Simulation summary

- PbPS3, sheet, +4% biaxial strain in its plane: DFT (PBE) energy relative to the unstrained cell 13.53 meV/atom, mean in-plane stress, positive in tension 1.224 N/m